First-principles data

single Ta atom adsorbed on the Ru(0001) surface at a biaxial tensile strain of 3%; r2SCAN+rVV10; d(ad–Ru), shortest, most stable site 2.39 angstrom; had at the global-minimum site (zero at the clean surface's outermost atom) 1.71 angstrom; net atomic charge from Bader analysis at the most stable site 0.87 e; adatom spin moment magnitude (Hirshfeld) at the preferred adsorption site 0.01 μB; hcp−fcc hollow-site energy difference -0.471 eV
reaction Ni(iPr-amd)* → Ni* + iPr-amd* on Ni/Si-terminated NiSi(010) (axes b < a < c), iPr-amd: N,N'-diisopropylacetamidinate; optB88-vdW//rev-vdW-DF2 (remark: this method puts whole depositions too far uphill); reaction energy with each species adsorbed separately -0.14 eV
one Pd adatom at the triangular-microfaceted B step of the Zn(0001) surface; RPBE (remark: the same calculation in r2SCAN+rVV10 missed its lab check on barriers; a lower route may have been missed; a lower site may have been missed; the adatom is metastable, as it's lower once it enters or rearranges the surface); hopping activation energy on the upper side of the step, on the terrace 0.282 eV; E_hop for descent over the step (from the upper edge) 0.736 eV; Ehrlich-Schwoebel (ES) barrier, hopping mechanism, as descent saddle minus terrace saddle 0.454 eV; downhill exchange barrier at the step, from the upper edge 0.401 eV; Ehrlich-Schwoebel (ES) barrier, exchange mechanism, as descent saddle minus terrace saddle 0.119 eV
clean Ir(111), ordered monolayer of the thiol C6HF5S (R-SH → RS* + ½ H2, R = pentafluorophenyl), surface density 3.93 molecules per nm², 2 in each cell; BEEF-vdW on rev-vdW-DF2 geometries (remark: this kind of calculation missed its lab check; such changes were mostly too negative); work function shift relative to the uncoated surface -0.13 eV
W replacing Al at the coincidence-site interface joining the (110) face of NiAl to the (110) face of body-centred cubic Ta, most stable site, 1 solute atom per 0.70 nm² of interface area, commensurate at 2:3 surface cells, rotation 0°, ε(Ta) = 0.1% and 0.1%; r2SCAN (remark: an idealized interface, with no sites tried inside the Ta); shortest W-Ni distance from the solute 2.46 angstrom; shortest W-Ta distance from the solute 2.62 angstrom; shortest W-Al distance from the solute 2.87 angstrom; atoms-in-molecules (AIM) charge of the W solute atom 0.01 e; Voronoi volume VV of solute W 13.3 Å³
amorphous ternary oxide containing indium and gallium in a mole ratio of 1 to 1, O atom (bonded to 1 In and 2 Ga; 3.32 Å from the defect) at an O vacancy (charge +2; the missing O was bonded to 2 In and 1 Ga; nearest metals In at 2.3 Å, In at 2.4 Å, Ga at 3.3 Å, In at 3.4 Å and In at 3.6 Å); HSE06 on r2SCAN geometries (remark: such values missed their lab check; a learned potential made the glass); ¹⁷O quadrupolar coupling constant C_Q 5.58 MHz
fluorinated monoclinic ZrO2(001), with 7.5 bridging F per nm², etch step *ZrF2 + HCl(g) → *ZrF2-Cl + H (on 1 O) (HCl splitting its H-Cl bond), 1.07 nm² cell; r2SCAN+rVV10; equilibrium length of the product's new Zr-Cl bond 2.46 angstrom
the reaction Si3H8* → SiH3SiHSiH3* + H* on Si-terminated IrSi(011) (axes b < a < c) precovered with 4.4 PF3 per nm², 1.57 nm² cell; rev-vdW-DF2; length of the breaking Si-H bond in the transition state 1.90 angstrom; ν‡ (magnitude of the imaginary frequency, fixed slab) 155 cm^-1; total net Bader charge of the adsorbed species in the TS geometry -0.20 e; ZPE difference between transition state and initial state 0.02 eV